DFT results

formula	space group	case	method	E_surf [J/m²]
tetragonal BaIn2Te4	I422	(100) slab, 8.5 Å film	PET-MAD-S 1.6 (machine-learned potential)	0.19